amorphous SiO2 with 4.1×10¹⁴ OH/cm², tetrakis(dimethylamido)hafnium adsorbed on a full inhibitor layer of 1,2,4-triazole (bound by triazole + OH* → C2H2N3* + H2O; 3.4 per nm²), less one molecule per cell,, 1.45 nm² cell by optB88-vdW//r2SCAN+rVV10 (remark: not checked against measurements; one patch of a glass that a learned potential made; the slab has a lower form) → molecular adsorption energy (negative if bound) -1.33 eV